At the LDA level, orthorhombic Au$_{2}$CuGa$_{2}$ (Fmm2) shows an electronic density of states near the Fermi level (within about 0.4 eV) of 0.292 states/eV per atom.
According to PBEsol+DMFT, the (100) surface of HfZrCoAs (P21/m) (9.9 Å film) has a max. long-lived d moment (PM state) of 0.120 μB, a largest unscreened (instantaneous) d-shell local moment of 1.444 μB and a quasiparticle mass enhancement factor m*/m$_{b}$ of 1.080.
According to MS-PBEl, Ga substituting for Pd in BaPdCl4 (Pbcn) (1 in 4) has a total magnetic moment per cell of 1.001 μB and a maximum local spin moment of 0.691 μB.
At the r²SCAN level, tetragonal AuF$_{4}$Sr (I4/mcm) shows an a-axis length of 5.841 Å and a lattice parameter c of 11.17 Å.